HSE06 predicts that the (010) surface plane of PtSeTe [P2_1/m] (9.8 Å film) (remark: doubtful: it includes the strain energy of another functional's geometry) has a γ_surf of 0.89 J m-2.
r2SCAN predicts that a Se substitutional on P (Se_{P}) (site 1 of 3) in Al2B6N5P3 [P3m1] (8.33% Se) has a unit-cell edge length a of 2.957 Å, a c lattice constant of 19.78 Å, an average distance from the impurity site to the 4 nearest atoms of 2.004 Å and a ΔV/V (per-atom volumes) of 0.555 %.
r2SCAN+D3(BJ) predicts that the neutral Ge vacancy (Vac_{Ge}) in VGeO4 [I-4] (30-atom cell) has a total magnetization of the cell of 1 μB and a maximum atom-resolved spin moment of 0.782 μB.
PBEsol predicts that the (001) surface plane of VW4Si10 (vanadium tungsten silicide) [Fmmm] (11.3 Å film) has a DOS within ~0.2 eV of E_F of 0.513 states/eV per atom.
HSE06 predicts that YCu3P2 (yttrium copper phosphide) [P-3m1] (remark: doubtful: it includes the strain energy of another functional's geometry) has a ΔH_f of -0.70 eV atom⁻¹.
LDA predicts that a Mg substitutional on Zr (Mg_{Zr}) in ZrS3 (zirconium sulfide) [P2_1/m] (1 in 8) (remark: doubtful: it includes the strain energy of another functional's geometry) has an energy of substitution of 4.59 eV.
HSEsol gives intermetallic Pd4Au3In2 [C2/m] a volume per atom of 16.3 Å³/atom.
PET-MAD-S 1.6 (machine-learned potential) gives intermetallic Au2Ag2Ga [C2/c] a ΔH_f of -0.07 eV atom⁻¹.
PBEsol gives Rh3GeBi2 [Cmc2_1] (remark: without LO-TO splitting) a maximum zone-center phonon frequency (no LO-TO splitting) of 250 cm-1.
r2SCAN gives the (001) surface plane of intermetallic Ti5VRh6 [Immm] (12.1 Å film) a nearest-neighbor distance averaged over all atoms of 2.570 Å, a slab thickness between the outermost nuclei of 10.53 Å and a shortest interatomic contact of 2.476 Å.
SevenNet-0 (machine-learned potential) predicts that a neutral S vacancy in NiCr2S4 [Fd-3m] (28-atom cell, from the pure elements) has a formation enthalpy of 2.03 eV.
r2SCAN gives the (010) surface of Cu2ZnSiS3Se [Cm] (14.8 Å film) a CBM depth below vacuum of 3.86 eV.